First-principles data

Within GGA-PBEsol, the (010) Ba2NiB2O6 surface in No. 12 (slab thickness = 7.9 Å) is found to have an electron affinity of 4.28 eV.